DFT (PBE) gives Pt substituting for Co in fluorite-type CoSi2 [Fm-3m] (1 in 8) (remark: doubtful: it includes the strain energy of another functional's geometry) a ΔE_sub of 0.11 eV.